According to RPBE+U, CaCrCl5 (C2/c) (spins ferromagnetic) has a maximum local spin moment of 3.032 Bohr magnetons.